Simulation summary

wurtzite AlN alloyed with Lu at 33.3% of the cation sites, biaxially strained (-2%) (0001) film, single Al₃₂Lu₁₆N₄₈ SQS, coherent polarization reversal through the layered hexagonal phase by r²SCAN+rVV10 -> mean anion–cation relative displacement 1.222 angstrom, mean effective charge of an anion over its switching displacement -2.94 e
layered Sr-doped Pca2₁ HfO₂, Sr on 6.25% of cation sites filling adjacent cation planes ⊥ b in turn, with compensating vacancies on 3.12% of O sites, mechanically free Hf₃₀Sr₂O₆₂ cell, single-domain switching by way of Pbcm, oxygen traversing the cation layers by r²SCAN+rVV10 -> mean anion–cation relative displacement 0.687 angstrom, mean effective charge of an anion over its switching displacement -2.05 e
La,Al-codoped polar orthorhombic (Pca2_1) HfO₂ with La on 3.12% and Al on 3.12% of the cation sites and compensating vacancies on 1.56% of the O sites, stress-free, single Hf₃₀LaAlO₆₃ special quasirandom structure, collective polarization reversal through the nonpolar tetragonal intermediate by r²SCAN+rVV10 (remark: the tetragonal structure is distorted) -> mean anion–cation relative displacement 0.524 angstrom, mean effective charge of an anion over its switching displacement -1.96 e
Ca and Si co-doped wurtzite GaN (12.5% and 12.5% of cation sites, respectively), zero external stress, single Ga₃₆Ca₆Si₆N₄₈ SQS cell, concerted ferroelectric switching via layered hexagonal geometry by r²SCAN+rVV10 -> mean anion–cation relative displacement 1.264 angstrom, mean effective charge of an anion over its switching displacement -3.00 e
wurtzite GaN with Yb on 25% of the cation sites, stress-free, one quasi-random Ga36Yb12N48 cell, uniform polarization reversal through the layered hexagonal structure by r²SCAN+rVV10 -> mean anion–cation relative displacement 1.205 angstrom, mean effective charge of an anion over its switching displacement -3.01 e
polar Pca2₁ phase of Hf₀.₅Zr₀.₅O₂ with 6.25 cat.% Lu and compensating vacancies on 1.56% of O sites, 0 GPa, one Hf₁₅Zr₁₅Lu₂O₆₃ quasirandom supercell, spatially uniform +P to −P switching, cross-plane oxygen motion through Pbcm by r²SCAN+rVV10 -> mean anion–cation relative displacement 0.704 angstrom, mean effective charge of an anion over its switching displacement -2.02 e
polar Pca2₁ phase of Hf₀.₅Zr₀.₅O₂ with 3.12 cat.% Ca and compensating vacancies on 1.56% of O sites, film orientation (111), biaxial strain 0%, one Zr₁₆Hf₁₅CaO₆₃ SQS, switching path: uniform, via Pbcm, oxygen through the cation planes by r²SCAN+rVV10 -> mean anion–cation relative displacement 0.701 angstrom, mean effective charge of an anion over its switching displacement -2.01 e
wurtzite AlN with La on 16.7% of the cation sites, (0001) film at -2% biaxial strain, one quasi-random Al40La8N48 cell, uniform polarization reversal through the layered hexagonal structure by r²SCAN+rVV10 -> mean anion–cation relative displacement 1.298 angstrom, mean effective charge of an anion over its switching displacement -2.91 e
polar orthorhombic (Pca21) Hf0.5Zr0.5O2 with Pb on 9.38% of the cation sites and compensating vacancies on 4.69% of the O sites, stress-free, one quasi-random Zr15Hf14Pb3O61 cell, uniform polarization reversal with the polar and spacer layers swapping roles by r²SCAN+rVV10 -> mean anion–cation relative displacement 0.477 angstrom, mean effective charge of an anion over its switching displacement -1.95 e
wurtzite ZnO with Cd on 33.3% of the cation sites, stress-free, one quasi-random Zn32Cd16O48 cell, uniform polarization reversal through the layered hexagonal structure by r²SCAN+rVV10 -> mean anion–cation relative displacement 1.254 angstrom, mean effective charge of an anion over its switching displacement -2.00 e
polar orthorhombic (Pca21) ZrO2 with Fe on 18.8% of the cation sites and compensating vacancies on 4.69% of the O sites, stress-free, one quasi-random Zr26Fe6O61 cell, uniform polarization reversal with oxygen crossing the cation planes, through Pbcm by r²SCAN+rVV10 -> mean anion–cation relative displacement 0.787 angstrom, mean effective charge of an anion over its switching displacement -2.03 e
HfO₂ (polar orthorhombic, No. 29) doped with La and Mo on 6.25% and 3.12% of the cation sites respectively, 0 GPa, one Hf₂₉La₂MoO₆₄ quasirandom supercell, spatially uniform +P to −P switching, cross-plane oxygen motion through Pbcm by r²SCAN+rVV10 -> mean anion–cation relative displacement 0.705 angstrom, mean effective charge of an anion over its switching displacement -2.04 e
polar Pca2₁ phase of Hf₀.₅Zr₀.₅O₂ with 6.25 cat.% Ga and compensating vacancies on 1.56% of O sites, film orientation (001), biaxial strain +1%, one Hf₁₅Zr₁₅Ga₂O₆₃ SQS, switching path: uniform, via Pbcm, oxygen through the cation planes by r²SCAN+rVV10 -> mean anion–cation relative displacement 0.760 angstrom, mean effective charge of an anion over its switching displacement -2.04 e
Pca2₁ Hf₀.₅Zr₀.₅O₂ with 6.25% Ti on the cation sites, film orientation (111), biaxial strain +3%, one Hf₁₅Zr₁₅Ti₂O₆₄ SQS, switching path: uniform, polar ↔ spacer layer swap by r²SCAN+rVV10 -> mean anion–cation relative displacement 0.421 angstrom, mean effective charge of an anion over its switching displacement -1.92 e
polar orthorhombic (Pca21) Hf0.5Zr0.5O2 with Mg on 3.12% of the cation sites and compensating vacancies on 1.56% of the O sites, (111) film at +3% biaxial strain, one quasi-random Zr16Hf15MgO63 cell, uniform polarization reversal with oxygen crossing the cation planes, through Pbcm by r²SCAN+rVV10 -> mean anion–cation relative displacement 0.803 angstrom, mean effective charge of an anion over its switching displacement -2.01 e
polar o-phase of HfO₂ (Pca2₁), (011) film, +2% biaxial strain, homogeneous switching with exchange of the polar and spacer layers by r²SCAN+rVV10 -> mean anion–cation relative displacement 0.533 angstrom, mean effective charge of an anion over its switching displacement -1.91 e
Pca2₁ ZrO₂ with 6.25% Ti on the cation sites, film orientation (001), biaxial strain +3%, one Zr₃₀Ti₂O₆₄ SQS, switching path: uniform, polar ↔ spacer layer swap by r²SCAN+rVV10 -> mean anion–cation relative displacement 0.420 angstrom, mean effective charge of an anion over its switching displacement -1.83 e
polar orthorhombic (Pca21) HfO2 with In on 6.25% of the cation sites and Ta on 6.25% of the cation sites, stress-free, one quasi-random Hf28In2Ta2O64 cell, uniform polarization reversal with oxygen crossing the cation planes, through Pbcm by r²SCAN+rVV10 -> mean anion–cation relative displacement 0.692 angstrom, mean effective charge of an anion over its switching displacement -2.04 e
polar orthorhombic (Pca21) ZrO2 with Ge on 6.25% of the cation sites, (001) film at +1% biaxial strain, one quasi-random Zr30Ge2O64 cell, uniform polarization reversal with oxygen crossing the cation planes, through Pbcm by r²SCAN+rVV10 -> mean anion–cation relative displacement 0.824 angstrom, mean effective charge of an anion over its switching displacement -2.05 e
polar Pca2₁ phase of ZrO₂ with 3.12 cat.% Co and compensating vacancies on 1.56% of O sites, fully relaxed at zero stress, one Zr₃₁CoO₆₃ special quasirandom structure, uniform switching path that exchanges the polar and spacer layers by r²SCAN+rVV10 -> mean anion–cation relative displacement 0.548 angstrom, mean effective charge of an anion over its switching displacement -1.97 e
polar orthorhombic (Pca21) HfO2 with uncompensated vacancies on 1.56% of the O sites, stress-free, Hf32O63 cell, uniform polarization reversal with oxygen crossing the cation planes, through Pbcm by r²SCAN+rVV10 -> mean anion–cation relative displacement 0.690 angstrom, mean effective charge of an anion over its switching displacement -2.05 e
HfO₂ (polar orthorhombic, No. 29) doped with Lu and Nb on 6.25% and 6.25% of the cation sites respectively, fully relaxed at zero stress, one Hf₂₈Lu₂Nb₂O₆₄ special quasirandom structure, uniform switching path that exchanges the polar and spacer layers by r²SCAN+rVV10 -> mean anion–cation relative displacement 0.573 angstrom, mean effective charge of an anion over its switching displacement -1.96 e
polar Pca2₁ phase of ZrO₂ with 6.25 cat.% Y and compensating vacancies on 1.56% of O sites, fully relaxed at zero stress, one Zr₃₀Y₂O₆₃ special quasirandom structure, uniform switching path that exchanges the polar and spacer layers by r²SCAN+rVV10 -> mean anion–cation relative displacement 0.523 angstrom, mean effective charge of an anion over its switching displacement -1.97 e
polar Pca2₁ phase of HfO₂ with 3.12 cat.% Sr and compensating vacancies on 1.56% of O sites, film orientation (001), biaxial strain -2%, one Hf₃₁SrO₆₃ SQS, switching path: uniform, via Pbcm, oxygen through the cation planes by r²SCAN+rVV10 -> mean anion–cation relative displacement 0.670 angstrom, mean effective charge of an anion over its switching displacement -1.98 e